DFT results

orthorhombic HoWB$_4$ in Pbam / r²SCAN / rigidity modulus 209 GPa / Young's modulus 482 GPa